MgS1−xTex (x = 0.9375)/MgSe1−xTex (x = 0.75) heterojunction, pseudomorphic on CdTe(001)
functional: HSE06 + spin-orbit coupling
conduction band offset of the second layer with respect to the first layer: -0.156 eV
valence band offset of the first layer with respect to the second layer: 0.0315 eV
calculated band gap E_g of the first layer: 2.81 eV
calculated band gap E_g of the second layer: 2.69 eV

TiSe2(0001)/Ag2ZnSnS4(110)
functional: r2SCAN+rVV10
minimum interfacial distance: 2.62 Å
interface dipole: -0.568 eV

MoSi2(001) on a BaS(100) substrate
functional: r2SCAN+rVV10 with HSE06 band edges
remark: this method failed a lab check: a barrier's change between two metals on one substrate
n-type Schottky barrier: 0.756 eV
p-type Schottky barrier: 2.31 eV

TiO2(110) [P42/mnm]/ZnTe(110)
functional: r2SCAN+rVV10
separation work: 0.199 J m⁻²
minimum interfacial distance: 2.15 Å
interface dipole: -0.300 eV

SnGa2BeP4 [I-42m, #121]
functional: r2SCAN
average volume per atom: 20 Å3/atom

WTeS/PtSeS heterobilayer
functional: HSE06 with r2SCAN's spin-orbit shift
calculated band gap E_g of the bottom layer: 2.11 eV
calculated band gap E_g of the top layer: 1.65 eV

AuZn(110)/HfSe3(001)
functional: r2SCAN+rVV10
minimum interfacial distance: 2.55 Å
interface dipole: -0.0865 eV

GaN channel with a B2O3 dielectric
functional: dielectric-dependent PBE0
remark: a learned potential made the glass
calculated energy gap of the insulator: 10.4 eV

RbBaZnBO4H4F4 [I-4, #82]
functional: r2SCAN
net spin moment: 0.0 Bohr magnetons per atom

Be8Zn2Li3B3O16 [P-4, #81]
functional: r2SCAN
lattice mismatch strain on Ge(001) (best symmetry-preserving match): 0.4 %
minimal coincident interface area (MCIA) with Ge(001) at 2% tolerance: 16 Å²
misfit strain ε on Ge(001) (optimal simple match with symmetry preserved): 0.4 %
misfit strain for the best simple lattice match to Ge(001): 0.4 %

film of Bi2O2Te(103) on BeO(10-10)
functional: r2SCAN+rVV10 with HSE06 band edges
valence band offset of the film with respect to the substrate: 3.16 eV
conduction band offset of the film with respect to the substrate: -6.23 eV

film of trigonal La2O3(0001) on SrTiO3(100)
functional: r2SCAN+rVV10 with HSE06 band edges
valence band offset of the film with respect to the substrate: 0.156 eV
conduction band offset of the film with respect to the substrate: 2.09 eV